Computed values

Calculations on the [Fe(C3H4N2)2(H2O)4]2+ cation in aqueous media (octahedral, quintet, ligand bound by 2 ring N, protonated at ring N ×2; ligand, in any protonation state: pyrazole) with ωB97M-V/SMD//B3LYP-D4 with no outer waters yield a Fe–N(ring) WBI of 0.22, a lowest Wiberg index between iron and an aqua ligand of 0.13 and a largest Fe–water Wiberg bond order of 0.15.